First-principles data

* Y2Mn3FeGe4 (P-4m2): r2SCAN C<sub>11</sub> 154 GPa, C<sub>12</sub> 58.2 GPa, C<sub>13</sub> 54.4 GPa, C<sub>33</sub> 171 GPa, C<sub>44</sub> 61.0 GPa, C<sub>66</sub> 61.7 GPa